Calculated properties

* orthorhombic Ir3Rh3Pt2Al8 (Fmm2), Fmm2 chemical order, 43% hetero-pairs: PET-MAD-S 1.6 (machine-learned potential) (remark: doubtful: it relaxed to a cell whose proportions differ from the given one's by over 8%) configurational energy relative to the ordered Fmm2 structure containing 57% unlike pairs 0.428 meV per atom